DFT results

Ta$_3$TiGa$_3$Sr$_5$O$_{18}$ [P3, #143]; r2SCAN; computed band gap 1.90 eV
ZrSbAs [P2/m, #10]; r2SCAN; computed band gap 0.00 eV
FeN [F$\bar{4}$3m, #216]; HSE06; computed band gap 1.45 eV
Hg$_2$Mn$_4$Ba$_3$As$_4$ [C2/m, #12]; r2SCAN; computed band gap 0.00 eV
SnSiF [P$\bar{3}$, #147]; r²SCAN+rVV10; computed band gap 0.00 eV
WTa$_3$TiB$_5$O$_{20}$ [I4$_1$md, #109]; HSE06; computed band gap 3.76 eV
N$_3$S$_4$Cl [Cmcm, #63]; HSE06; computed band gap 2.38 eV
Ta$_2$ZrO$_6$ [P4$_2$/mnm, #136]; HSE06; computed band gap 0.89 eV
SnZrY$_2$O$_6$ [C2, #5]; HSE06; computed band gap 2.99 eV
ordered AgHg$_{0.5}$Zn$_{0.5}$F$_2$ [I$\bar{4}$2m, #121]; r2SCAN; computed band gap 2.02 eV
Mg$_3$YN$_3$ [R$\bar{3}$, #148]; r2SCAN; computed band gap 2.56 eV
ordered Cd$_{0.8}$Zn$_{0.2}$S [R3m, #160]; HSE06; computed band gap 2.20 eV
Cu$_6$GeWS$_8$ [F$\bar{4}$3m, #216]; r2SCAN; computed band gap 0.83 eV
Y$_2$Sr$_3$P$_4$ [C2/m, #12]; r2SCAN; computed band gap 0.28 eV
InGa2AlO6 [P21/c]; r2SCAN; computed band gap 3.04 eV
Ni$_2$FeAc [R$\bar{3}$m, #166]; PBEsol; computed band gap 0.00 eV
Ba4MnFeWSbO12 [P42mc]; r2SCAN; computed band gap 0.70 eV
Ga$_9$As$_8$N [P1, #1]; HSE06; computed band gap 0.73 eV
Rb$_3$S$_2$F [R$\bar{3}$c, #167]; HSE06; computed band gap 3.02 eV
CuSe$_2$ [P1, #1]; HSE06; computed band gap 0.55 eV [measured: CuSe2 (phase not stated): band gap 0 eV (a metal, no gap)]
ZrWSe4 [Pmmn]; r²SCAN+rVV10; computed band gap 0.00 eV
herzenbergite (SnS), without spin polarization; r²SCAN+rVV10; computed band gap 0.45 eV [measured: SnS (Pnma): band gap 1.09 eV (300 K, indirect)]
Zr$_6$Si [I4/mmm, #139]; r2SCAN; computed band gap 0.00 eV
Y2Mg2O5 [P-1]; r2SCAN; computed band gap 4.30 eV
CsRb2TlAt4 [P4/mmm]; r²SCAN+rVV10; computed band gap 2.56 eV
PdAl2O4 [P-1]; r2SCAN; computed band gap 0.12 eV
WIn$_2$O$_3$ [R$\bar{3}$, #148]; r2SCAN; computed band gap 1.12 eV
zinc-blende LiI [F-43m]; HSE06; computed band gap 5.48 eV [measured: LiI (Fm-3m): band gap 6.0 eV]
YMgFe2 [P4mm]; r2SCAN; computed band gap 0.00 eV
TcMgO$_3$ [R3c, #161]; r2SCAN; computed band gap 1.54 eV
Fe$_5$Mn$_4$ [P$\bar{3}$m1, #164]; r2SCAN; computed band gap 0.00 eV
Au$_2$O$_3$Se$_3$S [P2$_1$/m, #11]; HSE06+D3; computed band gap 1.56 eV